First-principles data

With r2SCAN+rVV10, we obtain for orthorhombic RuScAu2O6 [Imma] a net magnetic moment of 0.00 μB/atom. With r²SCAN, we obtain for a (001)-oriented orthorhombic Hf2Si surface [Pnma] a work function of 4.15 eV. With r2SCAN+rVV10, we obtain for monoclinic InCuBi2O6 [C2/m] a net magnetic moment of 0.00 μB/atom. Calculations on monoclinic Ti2Ag2O5 [C2/m] (nonmagnetic calculation) with r²SCAN yield a volume of 12.4 Å³/atom. Calculations on FeCrV2O8 [P1] with r2SCAN+U yield a shear modulus of 65 GPa and a Young's modulus of 169 GPa. With HSE06, we obtain for monoclinic NiY2SiO6 [P2_1] a calculated band gap of 4.36 eV. Calculations on tetragonal Cd2OTe [I-42d] with HSE06 yield a calculated band gap of 0.44 eV. Calculations on triclinic IrGa2O5 [P-1] with r²SCAN yield a formation energy of -1.52 eV/atom. Calculations on hexagonal Ni2Bi2S5 [P6_3/mmc] with r2SCAN+rVV10 yield a volume of 21.3 Å³/atom. With a test of r2SCAN+U's magnetic order (no splitting calculated), we obtain for tetragonal W3CuY4Ba8O24 [I4/mmm] (remark: not an altermagnet) a mean altermagnetic splitting in HSE06 of 0.000 eV. Calculations on tetragonal Al8Fe3Mn [P4_2/mnm] (nonmagnetic calculation) with r²SCAN yield a density of 4.82 g/cm³, a cohesive energy of 4.03 eV/atom and a states at Fermi level of 0.522 per eV per atom. With r²SCAN, we obtain for cubic Al6CuRu16Mn6V2Si [Fm-3m] a net magnetic moment of 0.00 μB/atom.